Calculated properties

rhombohedral Fe4NiGe2 (R-3m, #166) | r²SCAN | Ge quadrupolar coupling magnitude 20.6 MHz | highest NQR transition frequency for Ge 3.43 MHz
orthorhombic NbCoP2 (Pnma, #62) | r²SCAN | mean atomic volume 13.5 Å3/atom
monoclinic Ba2AuSn (P21/m, #11) | r²SCAN | reflectance (λ = 450 nm) 35 % | reflectance (λ = 550 nm) 44 % | reflectance (λ = 633 nm) 40 % | reflectance (λ = 650 nm) 42 %
triclinic NbSeO5 (P1, #1) | r²SCAN+rVV10 shifted to the HSE06 gap | RI at 589 nm (vibration direction 28° from b) 1.95 | real part of the refractive index at 589 nm with the electric field 33° off the a axis 2.10 | RI at 589 nm (6° from the c axis) 2.25
tetragonal MnPd3Ga2 (P4/mmm, #123) | r²SCAN | largest sphere-integrated spin magnetic moment 4.22 μB
monoclinic RbTl2InCl4 (P2/m, #10) | r²SCAN+rVV10 | electron band mass 0.41 m₀
monoclinic Ag2HgGeSe3S (Cm, #8) | r²SCAN+rVV10 | theoretical direct band gap with SOC 0.28 eV
monoclinic Na2BeB2O5 (C2/c, #15) | r²SCAN | density-of-states mass of conduction electrons 0.56 m₀ | NC (300 K) 1.1e+19 cm⁻³ | energy distance from the lowest conduction band to the next 1.65 eV | hole effective mass mh* 8.3 m₀ | valence band DOS mass 14 m₀ | NV (300 K) 1.3e+21 cm⁻³
orthorhombic RbLaMgSe3 (Cmcm, #63) | r²SCAN+SOC | SOC-induced valence-band spin splitting 0.00 meV | spin-splitting parameter α of the valence band 0.00 eV Å | CB spin splitting 0.00 meV | linear spin-splitting coefficient of the conduction band 0.00 eV Å
tetragonal Pd2AuAl2 (P4/mbm, #127) | r²SCAN | interband part of Im ε(ω) at a photon energy of 0.5 eV 38 | interband part of Im ε(ω) at a photon energy of 0.75 eV 27 | interband part of Im ε(ω) at a photon energy of 1 eV 19 | interband part of Im ε(ω) at a photon energy of 1.25 eV 12 | interband part of Im ε(ω) at a photon energy of 1.5 eV 9.5 | interband part of Im ε(ω) at a photon energy of 2 eV 15
monoclinic ZrNi6Zn5 (P2/m, #10) | r²SCAN | CIELAB lightness L* 79 | colour parameter a* -1 | color parameter b* 5 | chroma in the CIE L*a*b* colour space 5
rhombohedral Fr2LiGa3F12 (R-3m, #166) | r²SCAN | electric field gradient Vzz at Fr 2.95 ×10²¹ V/m² | Fr quadrupolar asymmetry parameter ηQ 0.00 | electric field gradient Vzz at Li -0.017 ×10²¹ V/m² | Li quadrupolar asymmetry parameter ηQ 0.00 | Li quadrupolar coupling magnitude 0.017 MHz | highest NQR transition frequency for Li 0.008 MHz